compound  method  remark  result
amorphous 95.3SiO2–4.7B2O3 (mol%)  r2SCAN+rVV10  a learned potential made the glass; the cells have voids  harmonic heat capacity at 100 K 0.262 J g⁻¹ K⁻¹; harmonic heat capacity at 150 K 0.412 J g⁻¹ K⁻¹; harmonic heat capacity at 200 K 0.540 J g⁻¹ K⁻¹; harmonic heat capacity at 250 K 0.648 J g⁻¹ K⁻¹; harmonic heat capacity at room temperature 0.740 J g⁻¹ K⁻¹; harmonic heat capacity at 400 K 0.884 J g⁻¹ K⁻¹
amorphous 91SiO2–9SrO (mol%)  r2SCAN+rVV10  a learned potential made the glass  harmonic heat capacity at 500 K 0.896 J g⁻¹ K⁻¹; harmonic heat capacity at 600 K 0.954 J g⁻¹ K⁻¹
a-B46H38N16 (ρ = 1.966 g/cm³)  r2SCAN+rVV10  a learned potential made the glass  harmonic heat capacity at 500 K 1.89 J g⁻¹ K⁻¹; harmonic heat capacity at 600 K 2.13 J g⁻¹ K⁻¹
a-Al0.63Hf0.15Zr0.15Y0.07O0.825N0.55  r2SCAN+rVV10  a learned potential made the glass  harmonic heat capacity at 100 K 0.163 J g⁻¹ K⁻¹; harmonic heat capacity at 150 K 0.266 J g⁻¹ K⁻¹; harmonic heat capacity at 200 K 0.354 J g⁻¹ K⁻¹; harmonic heat capacity at 250 K 0.424 J g⁻¹ K⁻¹; harmonic heat capacity at room temperature 0.479 J g⁻¹ K⁻¹; harmonic heat capacity at 400 K 0.553 J g⁻¹ K⁻¹
amorphous W58Ir37Fe5  DFT-r2SCAN  a learned potential made the glass; some cells are partly ordered  harmonic heat capacity at 500 K 0.136 J g⁻¹ K⁻¹; harmonic heat capacity at 600 K 0.137 J g⁻¹ K⁻¹
amorphous Hf18Ti7Te75 oxide  r2SCAN+rVV10  a learned potential made the glass  harmonic heat capacity at 500 K 0.412 J g⁻¹ K⁻¹; harmonic heat capacity at 600 K 0.425 J g⁻¹ K⁻¹
amorphous Zr58Ti30Si12 oxide  r2SCAN+rVV10  a learned potential made the glass  harmonic heat capacity at 100 K 0.194 J g⁻¹ K⁻¹; harmonic heat capacity at 150 K 0.312 J g⁻¹ K⁻¹; harmonic heat capacity at 200 K 0.406 J g⁻¹ K⁻¹; harmonic heat capacity at 250 K 0.476 J g⁻¹ K⁻¹; harmonic heat capacity at room temperature 0.529 J g⁻¹ K⁻¹; harmonic heat capacity at 400 K 0.597 J g⁻¹ K⁻¹
amorphous Al95Zr5 oxide  r2SCAN+rVV10  a learned potential made the glass  harmonic heat capacity at 500 K 0.962 J g⁻¹ K⁻¹; harmonic heat capacity at 600 K 1.01 J g⁻¹ K⁻¹
amorphous 64.4SnO2–13Ga2O3–22.6GeO2 (mol%)  r2SCAN+rVV10  a learned potential made the glass  harmonic heat capacity at 100 K 0.170 J g⁻¹ K⁻¹; harmonic heat capacity at 150 K 0.256 J g⁻¹ K⁻¹; harmonic heat capacity at 200 K 0.323 J g⁻¹ K⁻¹; harmonic heat capacity at 250 K 0.375 J g⁻¹ K⁻¹; harmonic heat capacity at room temperature 0.413 J g⁻¹ K⁻¹; harmonic heat capacity at 400 K 0.464 J g⁻¹ K⁻¹
amorphous 52.2SiO2–18.5B2O3–20.4CaO–8.9Y2O3 (mol%)  r2SCAN+rVV10  a learned potential made the glass  harmonic heat capacity at 500 K 0.875 J g⁻¹ K⁻¹; harmonic heat capacity at 600 K 0.929 J g⁻¹ K⁻¹
amorphous 75.7In2O3–10.8SnO2–4.5Ga2O3–9ZnO (mol%)  r2SCAN+rVV10  a learned potential made the glass  harmonic heat capacity at 100 K 0.168 J g⁻¹ K⁻¹; harmonic heat capacity at 150 K 0.243 J g⁻¹ K⁻¹; harmonic heat capacity at 200 K 0.300 J g⁻¹ K⁻¹; harmonic heat capacity at 250 K 0.340 J g⁻¹ K⁻¹; harmonic heat capacity at room temperature 0.369 J g⁻¹ K⁻¹; harmonic heat capacity at 400 K 0.404 J g⁻¹ K⁻¹
amorphous Mo60B40  DFT-r2SCAN  a learned potential made the glass  harmonic heat capacity at 500 K 0.368 J g⁻¹ K⁻¹; harmonic heat capacity at 600 K 0.378 J g⁻¹ K⁻¹
amorphous 74HfO2–26GeO2 (mol%)  r2SCAN+rVV10  a learned potential made the glass  harmonic heat capacity at 100 K 0.127 J g⁻¹ K⁻¹; harmonic heat capacity at 150 K 0.189 J g⁻¹ K⁻¹; harmonic heat capacity at 200 K 0.238 J g⁻¹ K⁻¹; harmonic heat capacity at 250 K 0.276 J g⁻¹ K⁻¹; harmonic heat capacity at room temperature 0.304 J g⁻¹ K⁻¹; harmonic heat capacity at 400 K 0.340 J g⁻¹ K⁻¹
a-Ge5Te52Se43  r2SCAN+rVV10  a learned potential made the glass  harmonic heat capacity at 100 K 0.190 J g⁻¹ K⁻¹; harmonic heat capacity at 150 K 0.213 J g⁻¹ K⁻¹; harmonic heat capacity at 200 K 0.224 J g⁻¹ K⁻¹; harmonic heat capacity at 250 K 0.229 J g⁻¹ K⁻¹; harmonic heat capacity at room temperature 0.232 J g⁻¹ K⁻¹; harmonic heat capacity at 400 K 0.235 J g⁻¹ K⁻¹
amorphous Co79P11Nb10 alloy  DFT-r2SCAN  a learned potential made the glass  harmonic heat capacity at 500 K 0.407 J g⁻¹ K⁻¹; harmonic heat capacity at 600 K 0.411 J g⁻¹ K⁻¹
amorphous Al85Hf15 oxide  r2SCAN+rVV10  a learned potential made the glass  harmonic heat capacity at 100 K 0.172 J g⁻¹ K⁻¹; harmonic heat capacity at 150 K 0.297 J g⁻¹ K⁻¹; harmonic heat capacity at 200 K 0.406 J g⁻¹ K⁻¹; harmonic heat capacity at 250 K 0.496 J g⁻¹ K⁻¹; harmonic heat capacity at room temperature 0.567 J g⁻¹ K⁻¹; harmonic heat capacity at 400 K 0.663 J g⁻¹ K⁻¹
amorphous 51HfO2–40ZrO2–9SrO (mol%)  r2SCAN+rVV10  a learned potential made the glass  harmonic heat capacity at 100 K 0.139 J g⁻¹ K⁻¹; harmonic heat capacity at 150 K 0.210 J g⁻¹ K⁻¹; harmonic heat capacity at 200 K 0.265 J g⁻¹ K⁻¹; harmonic heat capacity at 250 K 0.306 J g⁻¹ K⁻¹; harmonic heat capacity at room temperature 0.335 J g⁻¹ K⁻¹; harmonic heat capacity at 400 K 0.372 J g⁻¹ K⁻¹
a-Sb26Ge18Se56  r2SCAN+rVV10  a learned potential made the glass  harmonic heat capacity at 100 K 0.205 J g⁻¹ K⁻¹; harmonic heat capacity at 150 K 0.239 J g⁻¹ K⁻¹; harmonic heat capacity at 200 K 0.255 J g⁻¹ K⁻¹; harmonic heat capacity at 250 K 0.264 J g⁻¹ K⁻¹; harmonic heat capacity at room temperature 0.269 J g⁻¹ K⁻¹; harmonic heat capacity at 400 K 0.274 J g⁻¹ K⁻¹
a-Al0.76Zr0.24O0.81N0.54  r2SCAN+rVV10  a learned potential made the glass  harmonic heat capacity at 100 K 0.187 J g⁻¹ K⁻¹; harmonic heat capacity at 150 K 0.324 J g⁻¹ K⁻¹; harmonic heat capacity at 200 K 0.445 J g⁻¹ K⁻¹; harmonic heat capacity at 250 K 0.543 J g⁻¹ K⁻¹; harmonic heat capacity at room temperature 0.620 J g⁻¹ K⁻¹; harmonic heat capacity at 400 K 0.724 J g⁻¹ K⁻¹
amorphous Si74C26 at 2.487 g/cm³  r2SCAN+rVV10  a learned potential made the glass  harmonic heat capacity at 100 K 0.237 J g⁻¹ K⁻¹; harmonic heat capacity at 150 K 0.411 J g⁻¹ K⁻¹; harmonic heat capacity at 200 K 0.552 J g⁻¹ K⁻¹; harmonic heat capacity at 250 K 0.659 J g⁻¹ K⁻¹; harmonic heat capacity at room temperature 0.740 J g⁻¹ K⁻¹; harmonic heat capacity at 400 K 0.845 J g⁻¹ K⁻¹
a-Si29.6Y5.1Al1.8O51.4N12.1  r2SCAN+rVV10  a learned potential made the glass  harmonic heat capacity at 500 K 0.852 J g⁻¹ K⁻¹; harmonic heat capacity at 600 K 0.906 J g⁻¹ K⁻¹
a-Si0.86Ca0.08B0.06O1.046N0.563  r2SCAN+rVV10  a learned potential made the glass  harmonic heat capacity at 100 K 0.229 J g⁻¹ K⁻¹; harmonic heat capacity at 150 K 0.380 J g⁻¹ K⁻¹; harmonic heat capacity at 200 K 0.511 J g⁻¹ K⁻¹; harmonic heat capacity at 250 K 0.624 J g⁻¹ K⁻¹; harmonic heat capacity at room temperature 0.720 J g⁻¹ K⁻¹; harmonic heat capacity at 400 K 0.865 J g⁻¹ K⁻¹
amorphous Fe69P24B7 alloy  DFT-r2SCAN  a learned potential made the glass  harmonic heat capacity at 500 K 0.508 J g⁻¹ K⁻¹; harmonic heat capacity at 600 K 0.516 J g⁻¹ K⁻¹
amorphous C76H24 at 2.646 g/cm³  r2SCAN+rVV10  a learned potential made the glass; the glass is under strong stress  harmonic heat capacity at 100 K 0.0868 J g⁻¹ K⁻¹; harmonic heat capacity at 150 K 0.216 J g⁻¹ K⁻¹; harmonic heat capacity at 200 K 0.376 J g⁻¹ K⁻¹; harmonic heat capacity at 250 K 0.553 J g⁻¹ K⁻¹; harmonic heat capacity at room temperature 0.735 J g⁻¹ K⁻¹; harmonic heat capacity at 400 K 1.08 J g⁻¹ K⁻¹